DFT results

C<sub>26</sub>H<sub>28</sub>CoN<sub>4</sub>O<sub>12</sub> (P-1, No. 2) / r2SCAN+rVV10 / occupation n_2p per C atom: 2.5 / normalized first moment of the occupied C 2p projected density of states about the VBM: -6.22 eV / occupation n_2p per O atom: 4.6 / normalized first moment of the occupied O 2p projected density of states about the VBM: -5.19 eV
LaGaZrO<sub>5</sub> (C2/c, No. 15) / r²SCAN / occupation n_4p per Ga atom: 0.7 / normalized first moment of the occupied Ga 4p projected density of states about the VBM: -2.85 eV / occupation n_4d per Zr atom: 1.7 / normalized first moment of the occupied Zr 4d projected density of states about the VBM: -2.58 eV / occupation n_2p per O atom: 4.9 / normalized first moment of the occupied O 2p projected density of states about the VBM: -1.62 eV
GeAs4Se8 (F-43m) / r2SCAN+rVV10 / occupation n_4s per Ge atom: 1.3 / normalized first moment of the occupied Ge 4s projected density of states about the VBM: -9.89 eV / occupation n_4p per Ge atom: 2.3 / occupation n_4s per As atom: 1.9 / normalized first moment of the occupied As 4s projected density of states about the VBM: -10.18 eV / occupation n_4p per As atom: 2.7
Co<sub>2</sub>AlSi (P4/mmm, No. 123) / r²SCAN / occupation n_3d per Co atom: 8.1 / centroid of the occupied Co 3d PDOS (E<sub>F</sub> = 0): -2.29 eV / occupation n_3p per Al atom: 2.3 / centroid of the occupied Al 3p PDOS (E<sub>F</sub> = 0): -5.09 eV / occupation n_3p per Si atom: 2.9 / centroid of the occupied Si 3p PDOS (E<sub>F</sub> = 0): -5.28 eV
Y2Ga3Al (Cm) / r²SCAN / occupation n_3p per Al atom: 2.1 / centroid of the occupied Al 3p PDOS (E<sub>F</sub> = 0): -3.09 eV
LaY<sub>2</sub>Ir<sub>2</sub>PtZn<sub>3</sub> (Amm2, No. 38) / r²SCAN / occupation n_5d per La atom: 2.5 / centroid of the occupied La 5d PDOS (E<sub>F</sub> = 0): -2.84 eV / occupation n_4f per La atom: 0.2 / centroid of the occupied La 4f PDOS (E<sub>F</sub> = 0): -1.98 eV / occupation n_4d per Y atom: 2.2 / centroid of the occupied Y 4d PDOS (E<sub>F</sub> = 0): -2.76 eV
C20H24F6N6O2Si (P-1) / r2SCAN+rVV10 / occupation n_2p per N atom: 3.5 / normalized first moment of the occupied N 2p projected density of states about the VBM: -5.47 eV / occupation n_1s per H atom: 0.6 / normalized first moment of the occupied H 1s projected density of states about the VBM: -6.38 eV / occupation n_3p per Si atom: 0.6 / normalized first moment of the occupied Si 3p projected density of states about the VBM: -6.04 eV
LaAu2Ga3 (P6/mmm) / r²SCAN / occupation n_4s per Ga atom: 1.1 / centroid of the occupied Ga 4s PDOS (E<sub>F</sub> = 0): -6.86 eV / occupation n_4p per Ga atom: 2.3 / centroid of the occupied Ga 4p PDOS (E<sub>F</sub> = 0): -3.87 eV
Ba<sub>4</sub>YPd<sub>3</sub>O<sub>12</sub> (R-3m, No. 166) / r²SCAN / occupation n_5p per Ba atom: 5.9 / centroid of the occupied Ba 5p PDOS (E<sub>F</sub> = 0): -11.12 eV / occupation n_4d per Y atom: 1.4 / centroid of the occupied Y 4d PDOS (E<sub>F</sub> = 0): -2.74 eV / occupation n_4d per Pd atom: 7.8 / centroid of the occupied Pd 4d PDOS (E<sub>F</sub> = 0): -4.00 eV
Y<sub>3</sub>Pd<sub>2</sub>Si<sub>3</sub> (Cmcm, No. 63) / r²SCAN / occupation n_4d per Y atom: 2.0 / centroid of the occupied Y 4d PDOS (E<sub>F</sub> = 0): -2.54 eV / occupation n_4d per Pd atom: 9.2 / centroid of the occupied Pd 4d PDOS (E<sub>F</sub> = 0): -3.76 eV / occupation n_3p per Si atom: 3.1 / centroid of the occupied Si 3p PDOS (E<sub>F</sub> = 0): -2.80 eV
NbMnAl<sub>2</sub> (P4/mmm, No. 123) / r²SCAN / occupation n_4d per Nb atom: 4.4 / centroid of the occupied Nb 4d PDOS (E<sub>F</sub> = 0): -2.20 eV / occupation n_3d per Mn atom: 5.8 / centroid of the occupied Mn 3d PDOS (E<sub>F</sub> = 0): -2.29 eV / occupation n_3p per Al atom: 2.3 / centroid of the occupied Al 3p PDOS (E<sub>F</sub> = 0): -3.47 eV
ZrTa<sub>2</sub>Ir<sub>9</sub> (P4/mmm, No. 123) / r²SCAN / occupation n_4d per Zr atom: 3.1 / centroid of the occupied Zr 4d PDOS (E<sub>F</sub> = 0): -3.37 eV / occupation n_5d per Ta atom: 3.9 / centroid of the occupied Ta 5d PDOS (E<sub>F</sub> = 0): -3.75 eV / occupation n_5d per Ir atom: 7.9 / centroid of the occupied Ir 5d PDOS (E<sub>F</sub> = 0): -3.39 eV
KNaGdTaO5 (P4/nmm) / r²SCAN / occupation n_5d per Ta atom: 2.5 / normalized first moment of the occupied Ta 5d projected density of states about the VBM: -3.75 eV / occupation n_2p per O atom: 5.0 / normalized first moment of the occupied O 2p projected density of states about the VBM: -2.40 eV
MnMoO<sub>3</sub>(SeO<sub>3</sub>)·H<sub>2</sub>O (P-1, No. 2) / r2SCAN+U / occupation n_3d per Mn atom: 5.1 / normalized first moment of the occupied Mn 3d projected density of states about the VBM: -2.42 eV / occupation n_4d per Mo atom: 3.3 / normalized first moment of the occupied Mo 4d projected density of states about the VBM: -5.58 eV / occupation n_1s per H atom: 0.3 / normalized first moment of the occupied H 1s projected density of states about the VBM: -8.27 eV
V6O13 (Cm) / r2SCAN+U / occupation n_3d per V atom: 2.9 / centroid of the occupied V 3d PDOS (E<sub>F</sub> = 0): -4.48 eV / occupation n_2p per O atom: 4.8 / centroid of the occupied O 2p PDOS (E<sub>F</sub> = 0): -4.40 eV
Ba<sub>2</sub>ZnTeS<sub>5</sub> (Cmc2<sub>1</sub>, No. 36) / r2SCAN+rVV10 / occupation n_5p per Te atom: 3.0 / occupation n_3p per S atom: 5.1 / normalized first moment of the occupied S 3p projected density of states about the VBM: -1.91 eV
RhP<sub>3</sub>O<sub>9</sub> (P-1, No. 2) / r²SCAN / occupation n_4d per Rh atom: 7.2 / normalized first moment of the occupied Rh 4d projected density of states about the VBM: -1.97 eV / occupation n_3p per P atom: 1.0 / normalized first moment of the occupied P 3p projected density of states about the VBM: -7.07 eV / occupation n_2p per O atom: 4.8 / normalized first moment of the occupied O 2p projected density of states about the VBM: -4.63 eV
Mg<sub>3</sub>AgIn (Pm-3m, No. 221) / r²SCAN / occupation n_4d per Ag atom: 9.9 / centroid of the occupied Ag 4d PDOS (E<sub>F</sub> = 0): -5.48 eV / occupation n_5s per In atom: 1.7 / centroid of the occupied In 5s PDOS (E<sub>F</sub> = 0): -5.79 eV / occupation n_5p per In atom: 3.6 / centroid of the occupied In 5p PDOS (E<sub>F</sub> = 0): -2.71 eV
Ce2TaNbN6 (P21/c) / r²SCAN / occupation n_5d per Ce atom: 1.5 / normalized first moment of the occupied Ce 5d projected density of states about the VBM: -3.19 eV / occupation n_4f per Ce atom: 1.0 / normalized first moment of the occupied Ce 4f projected density of states about the VBM: -1.49 eV / occupation n_5d per Ta atom: 2.5 / normalized first moment of the occupied Ta 5d projected density of states about the VBM: -3.75 eV
Hf<sub>4</sub>Ir<sub>7</sub>Ge<sub>6</sub> (Im-3m, No. 229) / r²SCAN / occupation n_4p per Ge atom: 2.9 / centroid of the occupied Ge 4p PDOS (E<sub>F</sub> = 0): -5.02 eV
Bi2MnGeS6 (R3) / r²SCAN / occupation n_6s per Bi atom: 2.0 / normalized first moment of the occupied Bi 6s projected density of states about the VBM: -10.31 eV / occupation n_6p per Bi atom: 2.1 / occupation n_3d per Mn atom: 5.3 / normalized first moment of the occupied Mn 3d projected density of states about the VBM: -2.92 eV / occupation n_4s per Ge atom: 1.3
ScMg2Pd2Ga (Pmc21) / r²SCAN / occupation n_4p per Ga atom: 2.7 / centroid of the occupied Ga 4p PDOS (E<sub>F</sub> = 0): -2.95 eV
EuV<sub>2</sub>O<sub>2</sub>F<sub>8</sub> (P-1, No. 2) / r2SCAN+rVV10 / occupation n_2p per O atom: 4.4 / centroid of the occupied O 2p PDOS (E<sub>F</sub> = 0): -4.34 eV / occupation n_2p per F atom: 5.5 / centroid of the occupied F 2p PDOS (E<sub>F</sub> = 0): -5.58 eV
C3H5NO3 (P21/c) / r2SCAN+rVV10 / occupation n_2p per N atom: 3.7 / normalized first moment of the occupied N 2p projected density of states about the VBM: -4.96 eV
Sc<sub>4</sub>RhPd<sub>2</sub>Ag (R-3m, No. 166) / r²SCAN / occupation n_4d per Ag atom: 9.7 / centroid of the occupied Ag 4d PDOS (E<sub>F</sub> = 0): -5.62 eV
ErTi<sub>2</sub>Ga<sub>4</sub> (I4/mmm, No. 139) / r²SCAN / occupation n_5d per Er atom: 2.2 / centroid of the occupied Er 5d PDOS (E<sub>F</sub> = 0): -2.35 eV / occupation n_3d per Ti atom: 2.9 / centroid of the occupied Ti 3d PDOS (E<sub>F</sub> = 0): -1.52 eV / occupation n_4s per Ga atom: 1.1 / centroid of the occupied Ga 4s PDOS (E<sub>F</sub> = 0): -6.81 eV
MgAgAu<sub>2</sub> (Fm-3m, No. 225) / r²SCAN / occupation n_4d per Ag atom: 9.9 / centroid of the occupied Ag 4d PDOS (E<sub>F</sub> = 0): -4.78 eV / occupation n_5d per Au atom: 9.8 / centroid of the occupied Au 5d PDOS (E<sub>F</sub> = 0): -4.62 eV
YMg<sub>2</sub>Au<sub>4</sub>Sn (R-3m, No. 166) / r²SCAN / occupation n_5p per Sn atom: 3.3 / centroid of the occupied Sn 5p PDOS (E<sub>F</sub> = 0): -3.51 eV
Co3Sn5Sb (P2/m) / r²SCAN / occupation n_5s per Sb atom: 1.7 / centroid of the occupied Sb 5s PDOS (E<sub>F</sub> = 0): -9.76 eV / occupation n_5p per Sb atom: 3.2 / centroid of the occupied Sb 5p PDOS (E<sub>F</sub> = 0): -3.51 eV
Zn<sub>2</sub>AuGaTe<sub>4</sub> (I-42m, No. 121) / r2SCAN+rVV10 / occupation n_4p per Ga atom: 1.9 / occupation n_5s per Te atom: 1.8 / normalized first moment of the occupied Te 5s projected density of states about the VBM: -11.61 eV / occupation n_5p per Te atom: 4.7 / normalized first moment of the occupied Te 5p projected density of states about the VBM: -3.01 eV
RhIrGe<sub>2</sub> (Pmn2<sub>1</sub>, No. 31) / r²SCAN / occupation n_4p per Ge atom: 2.6 / centroid of the occupied Ge 4p PDOS (E<sub>F</sub> = 0): -3.98 eV
YbZnIn (P63/mmc) / r²SCAN / occupation n_5s per In atom: 1.1 / centroid of the occupied In 5s PDOS (E<sub>F</sub> = 0): -5.93 eV / occupation n_5p per In atom: 2.7 / centroid of the occupied In 5p PDOS (E<sub>F</sub> = 0): -2.18 eV